First-principles data

When monoclinic ordered Ge₀.₆Sn₀.₄Te (C2/m, No. 12) is calculated with PBEsol, the average Ge-site bond length (6 nearest neighbors) is 3.001 angstrom.